First-principles data

With LAK on r²SCAN geometries, we obtain for a Zn atom (bonded to 4 O; 3.23 Å from the defect) at an O vacancy (charge 0; the missing O was bonded to 2 In and 2 Zn; nearest metals In at 1.7 Å, Zn at 2.3 Å, In at 2.5 Å, Zn at 2.6 Å and Zn at 3.1 Å) in amorphous In-Zn-O with In:Zn = 1:3 (remark: such values missed their lab check; a learned potential made the glass; it may ionize in a larger cell; includes a lasting rearrangement of the glass) a ⁶⁷Zn quadrupole coupling constant (C_Q) of 23.5 MHz.

With LAK on r²SCAN geometries, we obtain for a Ga atom (neighbours O at 1.81, 1.88, 1.93 and 1.95 Å; H at 2.13 Å; nearest metal Ga at 2.86 Å; 2.13 Å from the defect) at interstitial H (charge 0; as H on metal; nearest metals Zn at 1.7 Å, Ga at 2.1 Å, Ga at 2.6 Å, Ga at 2.7 Å and Ga at 3.1 Å) in amorphous indium gallium zinc oxide with an atomic ratio of In:Ga:Zn = 1:4:1 (remark: a learned potential made the glass; the isotropic part lacks core polarization; this form is never the stable one in HSE06) an a_iso for ⁶⁹Ga of -87.0 MHz, a ⁶⁹Ga principal HFCC (smallest in magnitude) of -81.0 MHz, a ⁶⁹Ga hyperfine principal value (intermediate in magnitude) of -89.0 MHz and a principal value of A(⁶⁹Ga) with the largest magnitude of -90.0 MHz.

With binary-encounter-Bethe (BEB) theory on Hartree-Fock orbitals with an ωB97M-V threshold, we obtain for gaseous NH2Br (name: bromoamine) (remark: not checked against measurements) an electron-impact total ionization cross section (TICS) at 70 eV of 6.57 Å², an electron-impact total ionization cross section (TICS) at 100 eV of 6.30 Å², an electron-impact total ionization cross section (TICS) at 200 eV of 4.89 Å², an electron-impact total ionization cross section (TICS) at 500 eV of 2.82 Å² and an electron-impact total ionization cross section (TICS) at 1000 eV of 1.69 Å².

With rev-vdW-DF2, we obtain for the reaction cyclo[CCHCHCHCHCH]* → cyclo[CCCHCHCHCH]* + H* on Ru(10-15) (remark: not checked against measurements) an energy change of the surface reaction, each species adsorbed on its own of 0.05 eV.

With r²SCAN+rVV10, we obtain for wurtzite GaN with Lu on 16.7% of the cation sites ((0001) film at 0% biaxial strain, one quasi-random Ga40Lu8N48 cell, single domain) (remark: not checked against measurements) an elastic constant C11 of 303 GPa, an elastic constant C12 of 136 GPa, an elastic constant C13 of 116 GPa, an elastic constant C33 of 296 GPa and an elastic constant C44 of 81 GPa.

Calculations on gaseous Al(NH3)⁻ (in loosely held pieces, anion of: amminealuminium) with ωB97M-V//ωB97X-D3(BJ) yield a GS spin multiplicity of 3.

With ωB97M-V/SMD//B3LYP-D4 with 12 explicit outer waters and a learned potential's vibrations, we obtain for the aqueous conversion of [Cu(C4H5NO4)(H2O)3] (octahedral, doublet, ligand bound by 1 amine N and 2 carboxyl O) to [Cu(C4H5NO4)(H2O)2] (square pyramidal, doublet, ligand bound by 1 amine N and 2 carboxyl O) (balanced by liquid water; ligand, in any protonation state: iminodiacetate) (remark: not checked against measurements; unsure by about 10 kJ/mol) a standard ΔG at 25 °C of 8.0 kJ mol⁻¹.

With r2SCAN, we obtain for vacancy-mediated migration of rhodium in orthorhombic TiSi2 [Fddd] (substitutional on the Ti site, paired with V_Ti, lattice parameters a < b < c) a QTAIM charge of Rh in the ground-state configuration of -0.80 e, a Rh magnetic moment in the lowest-energy configuration of 0.0 Bohr magnetons, a ground-state relaxation volume of -8.2 Å3, a minimum Rh-Si distance in the ground state of 2.50 Å and a minimum Rh-Ti distance in the ground state of 3.20 Å.

Calculations on gaseous GeHBr3 (name: tribromogermane) with ωB97M-V//ωB97X-D3(BJ) (remark: not checked against measurements) yield an adiabatic ionisation potential (AIP) of 10.19 eV, a vertical EA of 0.47 eV, an adiabatic electron affinity of 1.74 eV and an anion VDE of 3.22 eV.

Calculations on the second transition state in the aqueous cleavage of the Ga-O bond of Ga(OH)2(H2O)-OSi(OH)3 (a cluster model of a silicate of Ga) by F⁻ (3 further explicit waters, etchant at 1 mol/L, a path on which the metal first binds the new group; at this point: 2 H transfers) with ωB97M-V/SMD//B3LYP-D4 yield a Wiberg bond order between the central Ga and the leaving O of 0.40, a central Ga atomic charge (IAO) of 1.32 e and a leaving-oxygen IAO charge of -1.00 e.

With BEEF-vdW on rescaled rev-vdW-DF2 geometries, we obtain for Cu(100) with one Cu atom 5.4 Å below the surface replaced by Mg (remark: the same calculation in rev-vdW-DF2 missed its lab check on pure metals) a ΔE_sub (Mg from Mg(s), Cu to Cu(s)) of -0.17 eV.

Calculations on polar orthorhombic (Pca21) ZrO2 with Gd on 6.25% of the cation sites and compensating vacancies on 1.56% of the O sites ((001) film at -2% biaxial strain, one quasi-random Zr30Gd2O63 cell) with LDA (remark: not checked against measurements; the polar phase is strongly distorted) yield a direction-averaged clamped-strain static permittivity of 42.1, a static dielectric constant normal to the film at fixed strain of 75.4, a direction-averaged optical permittivity of 5.43, a static dielectric tensor component ε11 at fixed strain, with 1 along the long axis a of 22.0, an ε22^S (static) of 28.9 and a polar-axis (c) static dielectric constant, strain-clamped of 75.4.

With HSE06, we obtain for tantalum incorporated on the germanium sublattice (Ta_Ge) in α-quartz GeO2 [P3_121] (remark: spin-orbit coupling matters here, and is left out; less sure for a partly filled d or f shell; the host's gap may be too narrow; this method missed its lab check) a transition level (+/−) above Ev of 4.98 eV and a transition level (+/−) below Ec of 0.87 eV.

With rev-vdW-DF2, we obtain for an adlayer of ZrCp on Si-terminated ZrSi2(021) (axes c < a < b) (1.53 nm² surface supercell) (remark: not checked against measurements) a mean formation energy per adsorbate at 5.2 per nm², against Zr(s), CH4(g) and H2(g) of 4.12 eV.

With r²SCAN+rVV10, we obtain for the band of the antisymmetric N-C stretch of CH3 bonded to N (mixed with the skeletal bend at Hf bonded to five N; 2 modes per cell) at the reacting site after the step N-H* + Hf(NMe2)4 → N-Hf(NMe2)3* + HNMe2 on AlN(10-10), with one NH2 on each top Al and one H on each top N (0.9 nm² cell) (remark: the product may have lower forms) a mean bond distance of the stretching bonds of 1.446 Å.

Calculations on Tl-doped Ge (Fd-3m, 6.8×10²⁰ cm⁻³, 1.56 at.% substitutional Tl) (periodic neutral impurities, r2SCAN lattice of the undoped host, spin-orbit coupling neglected, conduction band minimum taken at the L point) with r2SCAN (remark: not checked against measurements) yield an EV − EF of 0.308 eV and an EC − EF of 0.649 eV.

Calculations on the reaction Ni(Cp)* → Ni(cyclo[CCHCHCHCH])* + H* on Al/Ni-terminated NiAl(110) precovered with 3.2 I per nm² (0.94 nm² cell) with RPBE//rev-vdW-DF2 (remark: the barrier may be too high, as the path starts above the reactants' lowest state) yield a barrier height from the adsorbed reactant to the transition state of 2.21 eV and an Ea of the reverse step, with the products adsorbed apart as the reference of 0.70 eV.

Calculations on atomic N adsorbed on W(110), with half a layer of O in threefold hollows (2×1) (surface concentration 0.88E14 cm-2) with RPBE (remark: a bond of the surface opens) yield a shortest bond from adsorbate N to surface W of 1.97 Å.

With HSE06+rVV10 on r²SCAN+rVV10 geometries, we obtain for Li adatom on free-standing 1H-WS2 monolayer with a WS_6 vacancy, one W removed with all six nearest S (remark: not checked against measurements; the empty opening is metastable; leaving the opening costs more) a penetration barrier through the sheet from the landing site of 0.01 eV.

With ωB97M-V//ωB97X-D3(BJ), we obtain for the gas-phase ion-pair formation e⁻ + TaCl3(NEtMe) → TaCl2(NEtMe)⁺ + Cl⁻ + e⁻ (remark: not checked against measurements) a 0 K thermochemical limit for the reaction of 7.54 eV.

With r2SCAN, we obtain for an O atom (bonded to 2 In, 1 Ga and 1 Zn; 3.41 Å from the defect) at interstitial H (charge +1; as a hydroxyl; nearest metals In at 2.4 Å, In at 2.6 Å, Zn at 2.8 Å, Zn at 2.8 Å and Ga at 2.8 Å) in amorphous InGaZnO4 quenched at 270 K/ps (remark: such values missed their lab check; a learned potential made the glass) a ¹⁷O C_Q of 3.13 MHz and a η (EFG) of 0.88.

With HSE06, we obtain for a carbon–boron defect pair (C_Si–B_Si) in alpha-quartz SiO2 (energetically preferred configuration in each charge state) (remark: the pair may not be bound; the supercell may bias an open shell's anisotropy; its two charges lie on unlike sites or axes; not checked against measurements) a thermodynamic transition level ε(0/-1) relative to the valence band maximum at a hydrostatic volumetric strain of -1.5% of 3.227 eV, a thermodynamic transition level ε(0/-1) relative to the valence band maximum at a hydrostatic volumetric strain of +1.5% of 3.482 eV, a (0/-1) charge transition level above the VBM at -2% biaxial strain in the (001) plane of 3.154 eV, a (0/-1) charge transition level above the VBM at +2% biaxial strain in the (001) plane of 3.576 eV, a (0/-1) charge transition level above the VBM at -1% strain under uniaxial stress along [100], most favorable defect orientation of 3.318 eV and a (0/-1) charge transition level above the VBM at +1% strain under uniaxial stress along [100], most favorable defect orientation of 3.420 eV.

With transition-state theory on optB88-vdW//r²SCAN+rVV10 (no better than guessing on published processes), we obtain for the initial uptake of tricarbonyl(1,3-cyclohexadiene)ruthenium with no inhibitor on Si(100)-(2×1), with one H on each dimer atom versus amorphous SiO2 with 4.1 OH per nm² (precursor at 10 Pa) (remark: r2SCAN+rVV10 missed its lab check on sticking probabilities; first steps on ideal surfaces, not a film's selectivity; one patch of a glass that a learned potential made; the limits are for a further step that takes 1 s or no time; the slab has a lower form; this approach missed its lab check on selectivity; uptake on SiO2 may be too low) a log10 relative uptake rate (H-terminated Si vs. SiO2, 150 °C, lower limit) of -12.6, a log10 relative uptake rate (H-terminated Si vs. SiO2, 250 °C, lower limit) of -9.9, a log10 relative uptake rate (H-terminated Si vs. SiO2, 350 °C, lower limit) of -8.1, an upper bound of log₁₀ of the uptake rate on hydrogen-terminated silicon relative to SiO2 at 150 °C of -1.1, an upper bound of log₁₀ of the uptake rate on hydrogen-terminated silicon relative to SiO2 at 250 °C of 1.0 and an upper bound of log₁₀ of the uptake rate on hydrogen-terminated silicon relative to SiO2 at 350 °C of 0.8.

With ωB97M-V//r²SCAN+rVV10, we obtain for adsorbed InCl3 on the Si0.5Ge0.5(100)-2×1 surface with singly H-terminated dimers (one H per dimer atom) (non-dissociative adsorption, θ = 0.82 nm⁻²) (remark: not checked against measurements; one random arrangement of the alloy; counts from the monomer, though the vapour can be largely dimers; at best metastable, as a reacted form is lower in r2SCAN+rVV10) an adsorption energy, negative when adsorption is favourable of -0.85 eV.

Calculations on the gas-phase dissociative electron attachment e⁻ + RuMe3 → RuMe2 + CH3⁻ with r²SCAN-D4//ωB97X-D3(BJ) (remark: not checked against measurements) yield a 0 K thermochemical limit for the reaction of 2.56 eV.

Calculations on gaseous IrI(CO) (name: carbonyliodoiridium) with binary-encounter-Bethe (BEB) theory on Hartree-Fock orbitals with an ωB97M-V threshold (remark: not checked against measurements; Hartree-Fock's electronic state may differ from DFT's; a ground state's spin is unsure) yield an electron-impact total ionization cross section (TICS) at 70 eV of 13.4 Å², an electron-impact total ionization cross section (TICS) at 100 eV of 12.8 Å², an electron-impact total ionization cross section (TICS) at 200 eV of 10.0 Å², an electron-impact total ionization cross section (TICS) at 500 eV of 5.88 Å² and an electron-impact total ionization cross section (TICS) at 1000 eV of 3.57 Å².

Calculations on the reaction Si-Si + NH3 → Si-NH2 + H-Si of one molecule with one Si-Si bond in Si40C44H60 model of a-SiC:H at 42 at% H (Si–Si scission at a site chosen as representative, 2.21 Å bond, target Si bound to 1 H, 2 C and 1 Si, leaving-group Si to 3 C and 1 Si at 88°, 100° and 115° to the cleaved bond) with r²SCAN on r²SCAN+rVV10 geometries (remark: the same calculation in r2SCAN+rVV10 missed its lab check on reaction energies; the glass is a bond-switching model; other bonds change too; the attacked bond doesn't fully break) yield an energy of the product minus that of the free molecule plus the empty glass of 1.31 eV.

With transition-state theory on ωB97M-V//r²SCAN+rVV10, we obtain for the reaction N-H* + Ru(tmm)(CO)3 → N-Ru(CO)3(tmm·H)* (Ru(tmm)(CO)3 = tricarbonyl(trimethylenemethane)ruthenium) at a full inhibitor layer of butyltrihydroxysilane (bound by Si(nBu)(OH)3 + NH2* → SiC4H11O3* + NH3; 3.4 per nm²) on amorphous Si3N4 with 4.3 NH2 and 4.3 NH per 100 Å² of surface (1.16 nm² slab cell, gas phase at 10 Pa) (remark: not checked against measurements; from a constrained structure, not a true saddle; its edge-sharing tetrahedra may be unusually reactive; one patch of a glass that a learned potential made; the final products' energy is unknown; the slab has a lower form; with estimated vibrations) a log10 of the net turnover frequency in s⁻¹ at 150 °C, neglecting competing reactions of -47.5, a log10 of the net turnover frequency in s⁻¹ at 250 °C, neglecting competing reactions of -38.5 and a log10 of the net turnover frequency in s⁻¹ at 350 °C, neglecting competing reactions of -32.4.

With r2SCAN, we obtain for a Ga atom (with a share of the trapped electrons; neighbours O at 1.86, 1.89 and 1.90 Å; nearest metal Ga at 2.51 Å; 1.67 Å from the defect) at an O vacancy (charge 0; the missing O was bonded to 1 In, 2 Ga and 1 Zn; nearest metals Ga at 1.7 Å, Ga at 1.7 Å, Zn at 1.8 Å, In at 2.7 Å and Ga at 3.2 Å) in amorphous indium gallium zinc oxide with an atomic ratio of In:Ga:Zn = 1:3:6 (remark: not checked against measurements; a learned potential made the glass; with the core hole its sign may differ) a Ga 1s XPS binding energy shift (initial-state approximation) referenced to the mean of all Ga sites in the defect-free film of 0.59 eV and an initial-state chemical shift of the Ga 1s XPS binding energy from the same atom's defect-free value of 0.25 eV.

With CCSD(T)//ωB97X-D3(BJ), we obtain for the gas-phase dissociative ionization e⁻ + GeHMe3 → GeMe3⁺ + H + 2 e⁻ (remark: not checked against measurements) a 0 K thermochemical limit for the reaction of 10.00 eV.

Calculations on molybdenum incorporated on the zirconium sublattice (Mo_Zr) in m-ZrO2 (overall spin moment 2 μB when the defect charge is 0, 3 μB when it is -1) with DD-r²SCAN (remark: such values missed their lab check) yield a vertical emission energy for radiative capture of an electron by the defect in charge state 0 of 0.43 eV and a vertical excitation energy from the defect level to the CBM, initial charge state -1 of 3.16 eV.

With harmonic transition-state theory on rev-vdW-DF2, we obtain for the H-transfer step from adsorbed CH2CHC(O)CHCHCHC to the Rh(111) surface, CH2CHC(O)CHCHCHC* → CH2CHC(O)CHCCHC* + H* (remark: this method missed its lab check on barriers) a 200 °C forward rate constant, log10(k/s⁻¹) of 8.1, a 300 °C forward rate constant, log10(k/s⁻¹) of 9.1, a 400 °C forward rate constant, log10(k/s⁻¹) of 9.7 and a log10 of the backward rate constant in site⁻¹ s⁻¹ at 300 °C and unit coverages of 8.4.